DFT results

Crystal, Symmetry, Case, Method, Remark, Result
Rb2Li2PbO4, C2/m, "(010) surface, 6.9 Å film", DFT-r2SCAN, -, electron affinity 2.98 eV
Hf₂CN, P4/nmm, "(110) face, t_film = 6.8 Å", DFT-r2SCAN, -, E_surf 1.75 J m⁻²
NiCo₂Ge₂, P-6m2, "(11-20) face, t_film = 7.7 Å", DFT (LDA), not the ground state, work function Φ 5.10 eV
Nb₂V₂B₃, C2/m, -, DFT-r2SCAN, -, formation enthalpy -0.44 eV/atom
Ti₃Nb₂Cr₂, C2/m, -, mBEEF, doubtful: it includes the strain energy of another functional's geometry, formation enthalpy 0.17 eV/atom
Zr₂Ni₂In, Cmmm, "(110) face, t_film = 15.0 Å", MVS, -, work function Φ 3.74 eV
KHg2AlS4, I222, "(100) surface, 12.8 Å film", DFT-HSE06, -, electron affinity 3.63 eV
strontium cobalt tungstate, P2₁/c, "tungsten-site molybdenum, 1-in-4 replacement", DFT-HSE06, -, M_tot per cell 12 μ_B; maximum local spin moment 2.701 μ_B
Mg₃Y₃PdAuCu, P3, "neutral interstitial gold, 27-atom host supercell, chemical potentials taken from the elemental phases", rev-vdW-DF2, doubtful: it includes the strain energy of another functional's geometry, formation energy 0.04 eV
Ag2Zn2AlGaSe6, P1, -, DFT-r2SCAN, -, transverse elastic wave velocity in the polycrystal 2.036 km s⁻¹; elastic Debye temperature θ_D 235.6 K
CaPb, P4/mmm, "(110) face, t_film = 12.6 Å", DFT (LDA), doubtful, "near-Fermi-level density of states (DOS, window half-width ≈ 0.2 eV) 0.646 states/eV per atom"
CsHg₂InSe₄, I222, "(001) face, t_film = 13.8 Å", DFT-r2SCAN, -, theoretical E_g^dir 2.026 eV
Ba₂Sr₃Ca₄, C2/m, "neutral missing calcium atom (next to 2 Ba, 4 Ca and 6 Sr), 36-atom host supercell, chemical potentials taken from the elemental phases", DFT-r2SCAN, -, formation energy 1.00 eV
MoPt₂Ge₃, Pmc2₁, "(110) face, t_film = 10.1 Å", DFT-HSE06, doubtful: it includes the strain energy of another functional's geometry, E_surf 1.71 J m⁻²
TaWMo, I4mm, "(110) face, t_film = 13.5 Å", DFT-PBEsol, -, work function Φ 4.67 eV
Sc₈P₃S₄, C2/m, "neutral missing sulfur atom (site 3 of 3), 30-atom host supercell, chemical potentials taken from the elemental phases", DFT (LDA), doubtful: it includes the strain energy of another functional's geometry, formation energy 5.06 eV